Calculated properties

Al2GaP3 (No. 156) (on the lattice of GaAl2As3) was studied in GLLB-SC, where its electron effective mass equals 0.14 m_e. Within GFN1-xTB (tight binding), a 2D sheet of WSSe is found to have an electron effective mass of 0.43 m_e. ordered MoS1.5Se0.5 (No. 156) (+3% biaxial strain in the (0001) plane, other dimensions held) was studied in LDA (remark: doubtful: the gap is so narrow that the bands may be inverted), where its electron effective mass equals 0.58 m_e. Within PBEsol, CsKSnCl6 (P42/mmc) is found to have an electron effective mass of 0.49 m_e. Sb2Se3 (No. 62) (+2% biaxial strain in the (100) plane) was studied in LDA (remark: doubtful), where its electron effective mass equals 0.29 m_e. Experiment gives unstrained Sb2Se3 (Pnma) an electron mass of 2.2 m_e. ordered Ba0.5Sr0.5F2 (No. 123) was studied in TPSS, where its electron effective mass equals 0.55 m_e. Within LDA, ordered GeS0.25Se0.75 (No. 6) (-1% uniaxial strain along [001]) is found to have an electron effective mass of 0.22 m_e. TiO2-II (Pbcn) was studied in LAK (remark: doubtful), where its electron effective mass equals 2.15 m_e. As measured, TiO2 (anatase, I41/amd) has an electron mass of 1 m_e (approximate). Within r²SCAN+D3(BJ), ordered InSe0.25S0.75 (No. 187) is found to have an electron effective mass of 0.17 m_e. InScY2N4 (No. 160) (at 16 GPa) was studied in PBEsol, where its electron effective mass equals 0.35 m_e. Within LDA, Sr2TiMnO6 (Fm-3m) (remark: doubtful) is found to have an electron effective mass of 0.49 m_e. Within rVV10, PbZnSe2 (P3m1) is found to have an electron effective mass of 0.34 m_e. Within PBE+D3(BJ), GaLiF4 (No. 166) is found to have an electron effective mass of 0.60 m_e. WSO6 (No. 99) was studied in PBEsol (remark: doubtful), where its electron effective mass equals 0.52 m_e. Within PBE, Ga2InScO6 (No. 146) (-3.6% uniaxial strain along [1-100]) is found to have an electron effective mass of 0.31 m_e. Al4TeSeS2 (P3m1) was studied in PBE+D3(BJ), where its electron effective mass equals 0.47 m_e. A sheet of Sb2Se2Te was studied in r²SCAN+D4, where its electron effective mass equals 0.12 m_e. Within PBEsol, ordered Ge1.5Si1.5N4 (No. 146) is found to have an electron effective mass of 0.36 m_e. GeHf2N4 (P21/m) was studied in optB88-vdW, where its electron effective mass equals 0.45 m_e. AlInCu2Se4 (No. 164) was studied in r²SCAN, where its electron effective mass equals 0.32 m_e. Within PBEsol, InCu2ScO4 (No. 10) (-4.5% uniaxial strain along [100], other dimensions held) is found to have an electron effective mass of 0.64 m_e. Within PBE, AlInBaO4 (No. 160) is found to have an electron effective mass of 0.33 m_e. SnPt2S3Se3 (P3m1) was studied in LDA, where its electron effective mass equals 0.45 m_e. Within PBEsol, ordered Ga0.5Al0.5N (No. 156) is found to have an electron effective mass of 0.22 m_e.